Computed values

When C(N) (next to 3 Hf and 3 Nb) in HfNbN2 (P-6m2, No. 187) (site fraction 1/24) is calculated with optB88-vdW, the N(E) within ~0.4 eV of EF is 0.298 states/eV per atom. When Co(Mn) in Li2MnBr5 (Cm, No. 8) (site fraction 1/4) is calculated with HSE06 hybrid DFT, the energy of substitution is 1.39 eV. When C(P) (site 1 of 4) in InAl6P7 (I-4m2, No. 119) (site fraction 1/14) is calculated with r2SCAN+SOC, the computed width of the largest electronic gap close to EF is 1.624 eV and the computed E_LUMO − E_HOMO is 0.000 eV. When BaPtIn5 (P4/mmm, No. 123) is calculated with DFT-LDA, the N(E) within ~0.4 eV of EF is 0.371 states/eV per atom. When a (10-10) slab of MgCu3Zn2 (thickness ~11 Å, Pt replacing the outermost Cu atoms) is calculated with DFT (PBEsol), the mean NN distance is 2.489 Å, the vertical height h between the lowest and highest atoms is 9.856 Å and the distance from a substituted site to the nearest host atom in the film is 2.441 Å. When V(W)^{0} in WCrB (Pnma, No. 62) (supercell size: 24 atoms) is calculated with r2SCAN+rVV10, the N(E) within ~0.4 eV of EF is 0.517 states/eV per atom. We ran SG4 on a (100) film of YScGa (about 8 Å thick (on the ordered crystal's own axes), with Al for the outermost Ga) and found that its computed energy band gap is 0.00 eV. We ran SOGGA on V(Zn)^{0} in Ti3ZnC2 (P6_3/mmc, No. 194) (48 atoms per supercell, pure elements as reference) (remark: doubtful: it includes the strain energy of another functional's geometry) and found that its E_f is 1.95 eV. When a neutral O interstitial in CdZnS2 (P-4m2) (32-atom cell) is calculated with GW (G0W0 from PBEsol), the computed width of the largest electronic gap close to EF is 1.841 eV and the computed E_LUMO − E_HOMO is 1.841 eV. When Hf(Ag) in silver tricyanomethanide (AgC4N3) (Ima2, No. 46) (site fraction 1/4) is calculated with DFT-LDA, the net spin magnetization integrated over the cell is 0.998 μ_B and the maximum atom-resolved spin moment is 0.270 μ_B. When P substituting for S (site 1 of 3) in a sheet of Zr2S3Se (1 in 18) is calculated with optPBE-vdW, the E_vac − EF is 6.47 eV. When a 2D sheet of Cu2SnCl6 (R-3, No. 148) (1-layer slab) is calculated with vdW-DF-cx, the average electron effective mass is 0.88 m_0.